Within GAM, SrCaPd2Ga (C2) (1 + 1 superlattice) (remark: doubtful: it includes the strain energy of another functional's geometry) is found to have an E_form of -0.45 eV per atom.
Within PBEsol+DMFT, Au4Ni2RuFe (No. 99) (1 + 1 superlattice) is found to have a calculated band gap of 0.00 eV.